Computed values

SnSSe (C2/m) / HSE06+D3(BJ) / calculated direct gap Eg,dir 1.852 eV
ordered GaTe0.25Se0.75 (P6_3mc) / DFT (LDA) / calculated direct gap Eg,dir 0.382 eV